Calculated properties

compound & symmetry & system & method & result \\
\hline
tungsten disulphide (WS$_{2}$) & - & two-dimensional crystal, +6% uniaxial strain along the shortest lattice vector & PBE & electronic DOS in a window of about ±0.2 eV centered on the Fermi energy 0.364 states/eV per atom; E$_{strain}$ 28.00 meV/atom; uniaxial stress (tension positive) 4.569 N/m \\
ordered InTe$_{0.5}$Se$_{0.5}$ & - & two-dimensional crystal, in-plane ε$_{xx}$ = ε$_{yy}$ = +2% & r2SCAN & computed E$_{g}$^dir 1.620 eV \\
cuprous telluride (Cu$_{2}$Te) & #63 & - & SevenNet-l3i5 (machine-learned potential) & volume per atom 21 Å3/atom \\
ordered GaTe$_{0.5}$Se$_{0.5}$ & #127 & - & PET-MAD-S 1.6 (machine-learned potential) & enthalpy of formation -0.4 eV atom⁻¹ \\